Simulation summary

Task: estimate the r2SCAN+rVV10 result for amorphous 61.3Al2O3–19.4HfO2–19.4SiO2 (mol%) (remark: a learned potential made the glass; this method failed its lab check; its conductivities tend to be low).
Answer: Allen–Feldman (AF) thermal conductivity at T = 300 K 1.21 W m⁻¹ K⁻¹ and thermal diffusivity at 300 K 0.498 mm²/s

Q: What does r2SCAN give for amorphous Hf66Ba22Al12 oxide (remark: a learned potential made the glass)?
A: The static relative permittivity is 15.191.